Simulation summary

compound, space group, case, theory, result
Rh2 Sn1 V1, "I4/mmm, no. 139", -, r²SCAN, calculated band gap 0.0 eV
rock-salt calcium telluride, -, "(110) surface, t_film = 20.0 Å", revPBE, ionization energy 4.2 eV
Cl4 Mn1 Na2, "Pbam, no. 55", -, WC+U, largest spin moment on one atom 4.661 μB
LaMg2In9, P-3m1, -, GGA-PBE, density of states within about 0.4 eV of the Fermi level 0.557 states/eV per atom; highest zone-centre vibration of the computed cell 147.0 cm⁻¹; energy of mixing from LaIn3 and MgIn3 in the Pm-3m structure 43.40 meV/atom